DFT results

compound & system & functional & adsorbate-induced VL shift vs. the surface before adsorption [eV] \\
\hline
clean anatase-TiO2(101) slab & intact adsorbed GaEt3, θ = 0.86 nm⁻² & r2SCAN on r2SCAN+rVV10 geometries & -0.14 \\